Calculated properties

crystal & symmetry & theory & result \\
\hline
Ca4In3Si & Pmm2, #25 & DFT-r2SCAN & avg. Bader charge (Ca) 1.36 e; avg. Bader charge (In) -1.26 e; avg. Bader charge (Si) -1.66 e \\
CsK2InO3 & C2/m & DFT-r2SCAN & avg. Bader charge (Cs) 0.81 e; avg. Bader charge (K) 0.82 e; avg. Bader charge (In) 1.66 e; avg. Bader charge (O) -1.37 e \\
magnesium niobate & C2/m, #12 & DFT-r2SCAN & avg. Bader charge (Mg) 1.79 e; avg. Bader charge (Nb) 2.82 e; avg. Bader charge (O) -1.24 e \\
Pu5Si3 & I4/mcm & DFT-r2SCAN & avg. Bader charge (Pu) 0.87 e; avg. Bader charge (Si) -1.45 e \\
Mg9ZnGa2 & P4/mmm, #123 & DFT-r2SCAN & avg. Bader charge (Mg) 1.15 e; avg. Bader charge (Zn) -2.53 e; avg. Bader charge (Ga) -3.55 e \\
tunisite (NaCa2Al4(CO3)4(OH)8Cl) & - & r2SCAN+rVV10 & avg. Bader charge (Cl) -0.77 e \\
Y2FeCo & R3m & r2SCAN+rVV10 & avg. Bader charge (Y) 1.11 e; avg. Bader charge (Fe) -0.90 e; avg. Bader charge (Co) -1.31 e \\
La6Rh3C & P2_1/c, #14 & DFT-r2SCAN & avg. Bader charge (La) 1.24 e; avg. Bader charge (Rh) -1.82 e; avg. Bader charge (C) -1.97 e \\
Cu2AgGa8 & C2/m, #12 & DFT-r2SCAN & avg. Bader charge (Cu) -0.26 e; avg. Bader charge (Ag) -0.16 e; avg. Bader charge (Ga) 0.09 e \\
LuPoBr & Pmmn, #59 & r2SCAN+rVV10 & avg. Bader charge (Lu) 1.84 e; avg. Bader charge (Po) -1.13 e; avg. Bader charge (Br) -0.72 e \\
C14H18O12S2Zn & P-1, #2 & r2SCAN+rVV10 & avg. Bader charge (Zn) 1.45 e; avg. Bader charge (H) 0.40 e; avg. Bader charge (C) 0.20 e; avg. Bader charge (O) -1.28 e; avg. Bader charge (S) 2.02 e \\
ErCoO3 & Pnma & r2SCAN+U & avg. Bader charge (Er) 2.21 e; avg. Bader charge (Co) 1.50 e; avg. Bader charge (O) -1.23 e \\
AuVO4 & Cc, #9 & r2SCAN+rVV10 & avg. Bader charge (Au) 1.31 e; avg. Bader charge (V) 2.24 e; avg. Bader charge (O) -0.89 e \\
La6SbO12 & R-3, #148 & DFT-r2SCAN & avg. Bader charge (La) 2.14 e; avg. Bader charge (Sb) 2.99 e; avg. Bader charge (O) -1.32 e \\
Sr6N2Te3 & I4/mmm, #139 & r2SCAN+rVV10 & avg. Bader charge (Sr) 1.42 e; avg. Bader charge (N) -1.98 e; avg. Bader charge (Te) -1.52 e \\
Ca4Pd3Ag & Pmm2 & DFT-r2SCAN & avg. Bader charge (Ca) 1.35 e; avg. Bader charge (Pd) -1.43 e; avg. Bader charge (Ag) -1.11 e \\
La6NbO12 & R-3, #148 & DFT-r2SCAN & avg. Bader charge (La) 2.14 e; avg. Bader charge (Nb) 2.87 e; avg. Bader charge (O) -1.31 e \\
Ti4Nb2Zn3C3 & C2/c, #15 & DFT-r2SCAN & avg. Bader charge (Ti) 1.47 e; avg. Bader charge (Nb) 1.26 e; avg. Bader charge (Zn) -0.80 e; avg. Bader charge (C) -2.00 e \\
Cs2ThBr2Cl4 & C2/m, #12 & r2SCAN+rVV10 & avg. Bader charge (Cs) 0.88 e; avg. Bader charge (Th) 2.55 e; avg. Bader charge (Br) -0.69 e; avg. Bader charge (Cl) -0.73 e \\
C18H18S4 & P2_1/c, #14 & r2SCAN+rVV10 & avg. Bader charge (C) -0.09 e; avg. Bader charge (H) 0.05 e; avg. Bader charge (S) 0.15 e \\
Sc2Pt4GaAl & P-3m1, #164 & DFT-r2SCAN & avg. Bader charge (Sc) 1.72 e; avg. Bader charge (Pt) -1.52 e; avg. Bader charge (Ga) 0.64 e; avg. Bader charge (Al) 1.98 e \\
Ca4Mg3Ag & P4/mmm & DFT-r2SCAN & avg. Bader charge (Ca) 1.23 e; avg. Bader charge (Mg) -1.11 e; avg. Bader charge (Ag) -1.62 e \\
Hf2Cr2Si2C & C2/m, #12 & DFT-r2SCAN & avg. Bader charge (Hf) 1.71 e; avg. Bader charge (Cr) 0.46 e; avg. Bader charge (Si) -1.23 e; avg. Bader charge (C) -1.87 e \\
ZnInGaSe2S2 & P1, #1 & DFT-r2SCAN & avg. Bader charge (Zn) 0.89 e; avg. Bader charge (In) 1.25 e; avg. Bader charge (Ga) 1.20 e; avg. Bader charge (Se) -0.76 e; avg. Bader charge (S) -0.91 e \\